the aqueous [Cr(C2H7O7P2)(H2O)5]²⁺ ion (octahedral, quartet, ligand bound by 1 phosphoryl O, protonated at alcohol O and phosphoryl O ×3; ligand, in any protonation state: 1-hydroxyethane-1,1-diphosphonate) was studied in ωB97M-V/SMD//B3LYP-D4 with no outer waters, where its HOMO energy equals -10.416 eV, its LUMO energy (may be a diffuse state) equals -0.088 eV, its continuum solvation energy equals -937.5 kJ/mol and its dipole moment (about the center of mass) equals 24.41 D.